First-principles data

r²SCAN on HSE06 geometries predicts that the Ti_Al-Zr_Al complex in AlN (charge +1, spin 1/2, about Cs symmetry, nucleus: Al with 4 N at 1.88 to 1.93 Å, 3.0 Å from the atom with the most spin) has a ²⁷Al nuclear quadrupole coupling constant (NQCC) of 4.33 MHz and a local spin population from Voronoi analysis of 0.009 electrons.
HSE06 gives Na_Al in alpha-Al2O3 (R-3c) (charge 0, spin 1, about C1 symmetry, nucleus: Al with 6 O at 1.81 to 2.02 Å, 1.88 Å from the atom with the most spin, mean of 2 alike) a ²⁷Al nuclear quadrupole coupling constant (NQCC) of -4.98 MHz, an electric field gradient asymmetry parameter of 0.80, a local spin population from Voronoi analysis of -0.007 electrons, a PAW-sphere s spin population of the atom of -0.003 electrons, a spin-up minus spin-down p occupation in the atom's PAW sphere of -0.004 electrons and a d-orbital spin population in the atom's PAW sphere of -0.001 electrons.